{"formula": "the gas-phase dissociative electron attachment e⁻ + TiCl3(NMe2) → TiCl2(NMe2)⁻ + Cl", "xc": "ωB97M-V//ωB97X-D3(BJ)", "remark": "not checked against measurements", "thermochemical threshold at 0 K [eV]": 2.68}
{"formula": "the gas-phase dissociative electron attachment e⁻ + BHF2 → BHF + F⁻", "xc": "B2GP-PLYP-D3(BJ)//ωB97X-D3(BJ)", "remark": "not checked against measurements", "thermochemical threshold at 0 K [eV]": 4.00}
{"formula": "electron-impact fragmentation of ReO₂Br gas into the cation ReOBr⁺ and the atomic anion O⁻", "xc": "PBE0-D3(BJ)//ωB97X-D3(BJ)", "remark": "not checked against measurements", "thermochemical threshold at 0 K [eV]": 13.99}
{"formula": "gas-phase dissociative electron attachment e⁻ + MeCHO → HCO + CH3⁻", "case": "parent molecule: acetaldehyde", "xc": "B2GP-PLYP-D3(BJ)//ωB97X-D3(BJ)", "remark": "not checked against measurements", "thermochemical threshold at 0 K [eV]": 3.52}
{"formula": "fragmentation of a free SiI molecule into Si⁺ + I⁻ by inelastic electron scattering", "xc": "ωB97M-V//ωB97X-D3(BJ)", "remark": "not checked against measurements", "thermochemical threshold at 0 K [eV]": 7.96}
{"formula": "electron-impact fragmentation of WFCl₂ gas into the cation WFCl⁺ and the atomic anion Cl⁻", "xc": "PBE0-D3(BJ)//ωB97X-D3(BJ)", "remark": "not checked against measurements", "thermochemical threshold at 0 K [eV]": 9.01}
{"formula": "gas-phase dissociative electron attachment e⁻ + CrO2HEt → CrO2H + C2H5⁻", "xc": "PBE0-D3(BJ)//ωB97X-D3(BJ)", "remark": "not checked against measurements; the double hybrid and the other functionals disagree", "thermochemical threshold at 0 K [eV]": 2.65}
{"formula": "gas-phase dissociative ionization e⁻ + MoCl4(OMe) → MoCl4⁺ + OCH3 + 2 e⁻", "xc": "r2SCAN-D4//ωB97X-D3(BJ)", "remark": "not checked against measurements", "thermochemical threshold at 0 K [eV]": 10.89}
{"formula": "gas-phase DI process e⁻ + Ni(CO)₂(N₂) → 2e⁻ + Ni(CO)(N₂)⁺ + CO", "xc": "B2GP-PLYP-D3(BJ)//ωB97X-D3(BJ)", "remark": "not checked against measurements; the double hybrid and the other functionals disagree", "thermochemical threshold at 0 K [eV]": 10.44}
{"formula": "gas-phase dissociative ionization e⁻ + MgCl(OiPr) → MgCl + OiPr⁺ (rearranged) + 2 e⁻", "xc": "B2GP-PLYP-D3(BJ)//ωB97X-D3(BJ)", "remark": "not checked against measurements", "thermochemical threshold at 0 K [eV]": 9.70}
{"formula": "the gas-phase dissociative ionization e⁻ + CrO2HEt → Cr(O)HEt⁺ (rearranged) + O + 2 e⁻", "xc": "ωB97M-V//ωB97X-D3(BJ)", "remark": "not checked against measurements; unsure, as CCSD(T) disagrees; the double hybrid and the other functionals disagree", "thermochemical threshold at 0 K [eV]": 10.99}
{"formula": "the gas-phase dissociative electron attachment e⁻ + SiEtCl2 → SiEtCl + Cl⁻", "xc": "PBE0-D3(BJ)//ωB97X-D3(BJ)", "remark": "not checked against measurements", "thermochemical threshold at 0 K [eV]": 0.04}
{"formula": "gas-phase dissociative electron attachment e⁻ + P(iPr)Cl2 → PCl2 + iPr⁻", "xc": "B2GP-PLYP-D3(BJ)//ωB97X-D3(BJ)", "remark": "not checked against measurements", "thermochemical threshold at 0 K [eV]": 3.11}
{"formula": "reaction SiH₃O(g) + e⁻ → SiH₃⁻(g) + O(g)", "case": "parent molecule: siloxy radical", "xc": "B2GP-PLYP-D3(BJ)//ωB97X-D3(BJ)", "remark": "not checked against measurements", "thermochemical threshold at 0 K [eV]": 3.25}
{"formula": "gas-phase dissociative ionization e⁻ + ZnEt(OSiMe3) → ZnEt + OSiMe3⁺ (rearranged) + 2 e⁻", "xc": "B2GP-PLYP-D3(BJ)//ωB97X-D3(BJ)", "remark": "not checked against measurements", "thermochemical threshold at 0 K [eV]": 10.53}
{"formula": "electron-impact fragmentation of SiH₃(NH₂) gas into the cation SiH₂(NH₂)⁺ and the atomic anion H⁻", "xc": "ωB97M-V//ωB97X-D3(BJ)", "remark": "not checked against measurements", "thermochemical threshold at 0 K [eV]": 9.67}
{"formula": "the gas-phase dissociative ionization e⁻ + GeH2(NCMe) → GeH2⁺ (as loosely held pieces) + MeCN + 2 e⁻", "case": "NCMe: acetonitrile", "xc": "PBE0-D3(BJ)//ωB97X-D3(BJ)", "remark": "not checked against measurements", "thermochemical threshold at 0 K [eV]": 9.56}
{"formula": "gas-phase dissociative electron attachment e⁻ + Ni(CO)3(SMe2) → Ni(CO)3⁻ + Me2S", "xc": "B2GP-PLYP-D3(BJ)//ωB97X-D3(BJ)", "remark": "not checked against measurements; spin-contaminated", "thermochemical threshold at 0 K [eV]": 0.44}
{"formula": "the gas-phase dissociative ionization e⁻ + CuI2 → CuI + I⁺ + 2 e⁻", "xc": "PBE0-D3(BJ)//ωB97X-D3(BJ)", "remark": "not checked against measurements; the double hybrid and the other functionals disagree", "thermochemical threshold at 0 K [eV]": 12.27}
{"formula": "electron-attachment-induced cleavage of vapor-phase Si(O)H₂ into neutral Si(O)H and the atomic hydrogen anion", "xc": "B2GP-PLYP-D3(BJ)//ωB97X-D3(BJ)", "remark": "not checked against measurements", "thermochemical threshold at 0 K [eV]": 2.92}
{"formula": "reaction OsOCl₃(g) + e⁻ → OsCl₃⁻(g) + O(g)", "xc": "CCSD(T)//ωB97X-D3(BJ)", "remark": "not checked against measurements; a large triples correction", "thermochemical threshold at 0 K [eV]": 2.10}
{"formula": "electron-impact fragmentation of InCl₃(AsH₃) gas into the cation InCl₂(AsH₃)⁺ and the atomic anion Cl⁻", "xc": "PBE0-D3(BJ)//ωB97X-D3(BJ)", "remark": "not checked against measurements", "thermochemical threshold at 0 K [eV]": 7.33}
{"formula": "gas-phase dissociative attachment (e + Ti(SiH₃)₄ → SiH₃ + Ti(SiH₃)₃⁻)", "xc": "ωB97M-V//ωB97X-D3(BJ)", "remark": "not checked against measurements; unsure, as CCSD(T) disagrees", "thermochemical threshold at 0 K [eV]": -1.21}
{"formula": "gas-phase dissociative ionization e⁻ + SiF4(thf) → SiF3(thf) + F⁺ + 2 e⁻", "case": "thf: tetrahydrofuran", "xc": "PBE0-D3(BJ)//ωB97X-D3(BJ)", "remark": "not checked against measurements", "thermochemical threshold at 0 K [eV]": 24.01}
{"formula": "gas-phase dissociative ionization e⁻ + InMe3(NMe3) → InMe3⁺ + NMe3 + 2 e⁻", "xc": "ωB97M-V//ωB97X-D3(BJ)", "remark": "not checked against measurements", "thermochemical threshold at 0 K [eV]": 8.91}
{"formula": "the gas-phase ion-pair formation e⁻ + IrOBr3 → IrBr3⁺ + O⁻ + e⁻", "xc": "PBE0-D3(BJ)//ωB97X-D3(BJ)", "remark": "not checked against measurements; a ground state's spin is unsure", "thermochemical threshold at 0 K [eV]": 11.54}
{"formula": "gas-phase dissociative ionization e⁻ + n-C6H14 → CH3CHCH2CH2CH2CH3⁺ + H + 2 e⁻", "case": "parent molecule: hexane", "xc": "B2GP-PLYP-D3(BJ)//ωB97X-D3(BJ)", "remark": "this method's mean absolute error is over its lab check's limit", "thermochemical threshold at 0 K [eV]": 11.06}
{"formula": "reaction InHBr(g) + e⁻ → InH⁺(g) + Br(g) + 2e⁻", "xc": "r2SCAN-D4//ωB97X-D3(BJ)", "remark": "not checked against measurements", "thermochemical threshold at 0 K [eV]": 10.34}
{"formula": "gas-phase ion-pair formation e⁻ + C2HF3 → CHF=CF⁺ + F⁻ + e⁻", "case": "parent molecule: trifluoroethylene", "xc": "ωB97M-V//ωB97X-D3(BJ)", "remark": "not checked against measurements; a ground state's spin is unsure", "thermochemical threshold at 0 K [eV]": 11.83}
{"formula": "gas-phase dissociative electron attachment e⁻ + InMe2F → InMe2 + F⁻", "xc": "PBE0-D3(BJ)//ωB97X-D3(BJ)", "remark": "not checked against measurements", "thermochemical threshold at 0 K [eV]": 1.84}
{"formula": "gas-phase dissociative ionization e⁻ + InMe(SH) → In(SH) + CH3⁺ + 2 e⁻", "xc": "r2SCAN-D4//ωB97X-D3(BJ)", "remark": "not checked against measurements", "thermochemical threshold at 0 K [eV]": 10.96}
{"formula": "reaction SiHBr₂(g) + e⁻ → SiHBr⁺(g) + Br(g) + 2e⁻", "xc": "ωB97M-V//ωB97X-D3(BJ)", "remark": "not checked against measurements", "thermochemical threshold at 0 K [eV]": 11.48}